Computed values

Task: estimate the DFT-r2SCAN result for Ni4SnZr (F-43m) (under an applied pressure of 2.5 GPa).
Answer: average DOS within approximately ±0.2 eV of the Fermi level 0.871 states/eV per atom

Task: estimate the SCAN result for ZnFe2VN (P4/mmm) (remark: not the ground state).
Answer: average DOS within approximately ±0.2 eV of the Fermi level 0.587 states/eV per atom, spin polarization near the Fermi level -62.45 % and max. atomic spin moment ms 2.563 Bohr magnetons